Calculated properties

Task: estimate the r²SCAN+D3(BJ)-ATM result for SrMg4La [F-43m].
Answer: DOS within ~0.4 eV of EF 0.756 states/eV per atom

Q: What does r²SCAN+SOC give for a neutral Sn vacancy in SnSi5CGe5 [Pmm2] (48-atom cell)?
A: The DOS within ~0.4 eV of EF is 0.100 states/eV per atom.

Task: estimate the DFT (PBEsol) result for the point defect Fe_{Ti} in monoclinic Hf₃Zr₂Ti₂N₇ [C2/m, no. 12] (Fe doping level: 25%).
Answer: DOS within ~0.4 eV of EF 0.371 states/eV per atom, spin polarization around the Fermi energy -12.01 %, M_tot per cell 3.56 μ_B and maximum local spin moment 2.995 μ_B

Q: What does DFT (PBEsol) give for D03 Fe₃Ni?
A: The DOS within ~0.4 eV of EF is 1.143 states/eV per atom, the spin polarization around the Fermi energy is -51.21 %, the maximum local spin moment is 2.627 μ_B, the spin-orbit-induced magnetic anisotropy energy (positive for an easy axis) is 0.000 meV/atom, the magnetocrystalline anisotropy energy per unit volume (positive values favor an easy axis) is 0.000 MJ/m³ and the orbital moment m_orb of the most strongly magnetic element is 0.046 μ_B.

Task: estimate the HSEsol result for trigonal Ta₃W₃C₂N₄ [P3m1, no. 156].
Answer: DOS within ~0.4 eV of EF 0.130 states/eV per atom

Task: estimate the HSE06 hybrid DFT result for the point defect Ir_{Sr} in infinite-layer SrCuO₂ [P4/mmm, no. 123] (1/8 substitution).
Answer: DOS within ~0.4 eV of EF 0.125 states/eV per atom

Task: estimate the MS0 result for SrPt2GaAl [I-4m2].
Answer: DOS within ~0.4 eV of EF 0.442 states/eV per atom

Task: estimate the r2SCAN meta-GGA result for Ge substituting for C (site 2 of 4) in TiNb7Al4C4 [P3m1] (6.25% Ge).
Answer: DOS within ~0.4 eV of EF 0.352 states/eV per atom

Q: What does r2SCAN meta-GGA give for a neutral Hf-on-Zn antisite in Hf4ZnN2 [P21/m] (28-atom cell)?
A: The DOS within ~0.4 eV of EF is 0.369 states/eV per atom.

Q: What does HSE06 hybrid DFT give for the point defect Cd_{Mg} (4-fold site) in hexagonal Mg₉Si₅ [P6₃/m, no. 176] (1/18 substitution)?
A: The DOS within ~0.4 eV of EF is 0.046 states/eV per atom.

Task: estimate the DFT (PBEsol) result for the point defect Pb_{Ag} in hexagonal Ba₂SrAg₆ [P6/mmm, no. 191] (Pb doping level: 16.7%).
Answer: DOS within ~0.4 eV of EF 0.556 states/eV per atom

Q: What does HSE06 hybrid DFT give for a neutral Zn-on-Sn antisite (4-fold site) in Sr2Rh4ZnSn3 [P-4m2] (30-atom cell)?
A: The DOS within ~0.4 eV of EF is 0.338 states/eV per atom.